First-principles data

Within Stillinger-Weber (force field), Zn$_{3}$Cd$_{2}$S$_{4}$Se in Cm, No. 8 is found to have an isotropic aggregate V$_{S}$ of 2.715 km/s and a θ$_{D}$ from the mean sound velocity of 320.2 K.

Within r2SCAN, CoIr3 in Pm-3m is found to have an isotropic aggregate V$_{S}$ of 3.239 km/s and a θ$_{D}$ from the mean sound velocity of 451.3 K.

ordered Ta$_{0.75}$Nb$_{0.25}$P in C2, No. 5 was studied in PET-OMat-S (machine-learned potential), where its isotropic aggregate V$_{S}$ equals 3.384 km/s and its θ$_{D}$ from the mean sound velocity equals 444.8 K.

ScInTa2O8 in P2 was studied in MACE-MPA-0+D3(BJ) (machine-learned potential), where its isotropic aggregate V$_{S}$ equals 3.013 km/s and its θ$_{D}$ from the mean sound velocity equals 438.6 K.